Simulation summary

CoBi2O6 (cobalt bismuth oxide) (P-31m) by PBEsol (remark: doubtful) → volume 12.1 Å^3/atom
ZrTe (P-6m2), +3% uniaxial strain along [1-100], other dimensions held by PBEsol (remark: doubtful: the average over energy may be far from the value at the Fermi level itself, and can even change the other way) → density of electronic states g(E) within roughly 0.2 eV on either side of the Fermi level 0.170 states/eV per atom